{"compound": "the reaction SiCl3OH* → SiCl2OH* + Cl* on Si-terminated tetragonal MoSi2(112)", "method": "rev-vdW-DF2", "breaking Si-Cl bond distance at the TS [Å]": 2.12, "abs(ν_imag) at the TS, rigid slab [cm^-1]": 101, "net Bader charge of the adsorbate at the transition state [e]": -0.48, "ZPE difference between transition state and initial state [eV]": -0.02}
{"compound": "the reaction SiCl2F* → SiClF* + Cl* on Si-terminated C54-TiSi2(111)", "method": "rev-vdW-DF2", "remark": "the saddle has no imaginary mode on a rigid slab", "breaking Si-Cl bond distance at the TS [Å]": 3.82, "net Bader charge of the adsorbate at the transition state [e]": -0.91, "ZPE difference between transition state and initial state [eV]": -0.01}